Simulation summary

formula, system, method, remark, result
gas-phase reaction Si(CH3)3(N(CH3)2) + cyclo[OSiH2OSiH2OSiH2OSiH2] → Si(CH3)3(OSiH2OSiH2OSiH2OSiH2N(CH3)2), second reactant: a molecular model of a siloxane ring of four Si; surface modeled: silica, PW6B95-D3(BJ)//ωB97X-D3(BJ), not checked against measurements, 298 K reaction enthalpy -43.1 kJ mol⁻¹
reaction Ir(CH2CHCH2)(CO)3(g) + Si2H6(g) → Ir(SiH3)(CO)3(g) + SiH3CH2CHCH2(g), -, CCSD(T)//ωB97X-D3(BJ), not checked against measurements, 298 K reaction enthalpy -13.8 kJ mol⁻¹
gas-phase reaction cyclo[C(CH3)(SiCl3)CHCHCHCH] → cyclo[C(CH2)CHCHCHCH] + SiHCl3, -, RPBE//PBE0-D3(BJ), not checked against measurements, ΔH_298K of reaction 74.2 kJ mol⁻¹
the gas-phase reaction Al(CH3O)I2 → AlHI2 + HCHO, -, rev-vdW-DF2//PBE0-D3(BJ), not checked against measurements, ΔH_298K of reaction 203.5 kJ mol⁻¹
vapor-phase conversion of MoCl4 and Zn(C2H5)2 into Mo(C2H5)Cl3 and Zn(C2H5)Cl by exchange of ligands, -, CCSD(T)//ωB97X-D3(BJ), not checked against measurements, 298 K reaction enthalpy -66.7 kJ mol⁻¹
the gas-phase protolysis HfI4 + HCl → HfClI3 + HI, -, PBE0-D3(BJ)//ωB97X-D3(BJ), the same calculation in ωB97M-V missed its lab check on transition metals' reaction enthalpies, 298 K reaction enthalpy -12.2 kJ mol⁻¹
gas-phase reaction TiF3 → TiF2 + F, -, r2SCAN-D4//PBE0-D3(BJ), -, ΔH_298K of reaction 624.4 kJ mol⁻¹
gas-phase reaction CH3CH2SH + Si(O)(OSiH3)3 → CH2CH2SH + Si(OH)(OSiH3)3, "second reactant: a molecular model of a non-bridging oxygen, which is an Si-O radical; surface modeled: silica", PW6B95-D3(BJ)//ωB97X-D3(BJ), not checked against measurements, 298 K reaction enthalpy -84.1 kJ mol⁻¹
gas-phase reaction ScCl3 + NH3 → ScCl2(NH2) + HCl, -, ωB97M-V//PBE0-D3(BJ), not checked against measurements, ΔH_298K for the reaction 87.8 kJ mol⁻¹; Gibbs free energy change of the reaction at 298 K and 1 bar 86 kJ mol⁻¹; Gibbs free energy change of the reaction at 500 K and 1 bar 84 kJ mol⁻¹; Gibbs free energy change of the reaction at 700 K and 1 bar 81 kJ mol⁻¹
vapor-phase conversion of NiCl2 and Si2H6 into NiHCl and SiH3SiH2Cl by exchange of ligands, -, r2SCAN-D4//ωB97X-D3(BJ), not checked against measurements, 298 K reaction enthalpy 73.3 kJ mol⁻¹
the gas-phase reaction GaH2(NEtMe) → GaH + HNEtMe, -, PBE0-D3(BJ), not checked against measurements, ΔH_298K for the reaction 115.1 kJ mol⁻¹; ΔS_rxn at 298 K and 1 bar 144 J/(mol K)
gas-phase reaction Ti(nPr)(OMe)3 → TiH(OMe)3 + propene, -, r2SCAN-D4//PBE0-D3(BJ), not checked against measurements, ΔH_298K for the reaction 119.6 kJ mol⁻¹
the gas-phase reaction Mo(acac)3 → Mo(acac)2(CH3) + CH3C(O)CHCO, acac: acetylacetonate, RPBE//PBE0-D3(BJ), not checked against measurements, ΔH_298K of reaction 233.0 kJ mol⁻¹
gas-phase reaction WOBr4 + NH3 → WOBr3(NH2) + HBr, -, r2SCAN-D4//PBE0-D3(BJ), not checked against measurements, ΔH_298K for the reaction 28.1 kJ mol⁻¹
gas-phase reaction IrCp(cod) + H2 → IrH(cod) + CpH, "cod: 1,5-cyclooctadiene", ωB97M(2)//PBE0-D3(BJ), not checked against measurements, ΔH_298K for the reaction 265.4 kJ mol⁻¹
gas-phase reaction CoCl2(tmeda) + H2 → CoHCl(tmeda) + HCl, tmeda: tetramethylethylenediamine, ωB97M(2)//PBE0-D3(BJ), not checked against measurements, ΔH_298K for the reaction 166.9 kJ mol⁻¹
gas-phase reaction Al(CH3CH(CH2)CH3)2(CH3O) → Al(CH3O) + CH3CH(CH3)CH2CH2CH(CH3)CH3, -, r2SCAN+rVV10//PBE0-D3(BJ), not checked against measurements, ΔH_298K of reaction 96.6 kJ mol⁻¹
gas-phase reaction Sn(dmap)2 + H2O → Sn(OH)(dmap) + Hdmap, dmap: 1-dimethylamino-2-propoxo, ωB97M-V//PBE0-D3(BJ), not checked against measurements, ΔH_298K for the reaction 46.1 kJ mol⁻¹; Gibbs free energy change of the reaction at 298 K and 1 bar 28 kJ mol⁻¹; Gibbs free energy change of the reaction at 500 K and 1 bar 15 kJ mol⁻¹; Gibbs free energy change of the reaction at 700 K and 1 bar 1 kJ mol⁻¹
the gas-phase oxidative addition Ru(CH2CHCHCH2)(CO)2 + SiH4 → RuH(CH2CHCHCH2)(SiH3)(CO)2, -, CCSD(T)//ωB97X-D3(BJ), the same calculation in ωB97M-V missed its lab check on transition metals' reaction enthalpies; the bond is only partly broken in the product, 298 K reaction enthalpy -113.7 kJ mol⁻¹
gas-phase reaction BH2N(C(CH3)(NCH(CH3)2))(CH(CH3)2) → CH3CH(CH3)NC(CH3)NC(CH3)CH3 + BH3, -, rev-vdW-DF2//PBE0-D3(BJ), not checked against measurements, ΔH_298K of reaction 237.8 kJ mol⁻¹
the gas-phase reaction Si(NiPr2)(OMe)3 → Si(NHiPr)(OMe)3 + propene, -, PBE0-D3(BJ), not checked against measurements, ΔH_298K for the reaction 70.4 kJ mol⁻¹; ΔS_rxn at 298 K and 1 bar 198 J/(mol K)
gas-phase reaction RuCp2 + SiH(OSiH3)3 → RuHCp + Si(OSiH3)3(cyclo[CHCHCHCHCH]), second reactant: a molecular model of a hydride; surface modeled: silica, PW6B95-D3(BJ)//ωB97X-D3(BJ), not checked against measurements, 298 K reaction enthalpy 339.0 kJ mol⁻¹
the gas-phase reaction Zr(CH3O)(MeCp)2(CH3) → Zr(HCHO)(MeCp)2 + CH4, -, ωB97M(2)//PBE0-D3(BJ), not checked against measurements, ΔH_298K of reaction 80.4 kJ mol⁻¹
gas-phase conversion of WO2Cl2 to WO2(HCOO)Cl via protonolysis by HCOOH with release of HCl, -, r2SCAN-D4//ωB97X-D3(BJ), the same calculation in ωB97M-V missed its lab check on transition metals' reaction enthalpies, 298 K reaction enthalpy 16.4 kJ mol⁻¹